Simulation summary

With r²SCAN+D4, we obtain for rhombohedral molybdenum disulfide a formation energy of -1.00 eV/atom. As measured, MoS2 (P63/mmc) has a formation enthalpy of -65.8 kcal/mol (298 K, crystalline, fluorine bomb calorimetry).